Simulation summary

Within r²SCAN with semicore states, a Ga atom (bonded to 4 O at 1.82 to 1.88 Å) (the lower in coupling of 2 such) in amorphous InGaZnO4 of low density (4.75 g/cm³) (defect-free, quenched sample 4) (remark: such values missed their lab check; a learned potential made the glass) is found to have a quadrupole interaction constant C_Q of the ⁷¹Ga nucleus of 15.2 MHz.
An interstitial hydrogen atom paired with substitutional magnesium on the silicon site in alpha-quartz silicon dioxide in #154 (charge -1, atom: Mg with 4 O at 1.84 to 2.07 Å, part of the defect) was studied in HSE06 ΔSCF on r²SCAN geometries (remark: such values missed their lab check, which had only other elements; the frozen core may make Mg's shifts 10 to 20% too large), where its Mg 2p core-level binding energy shift relative to substitutional Mg on the Si site in charge state -2 equals 1.84 eV.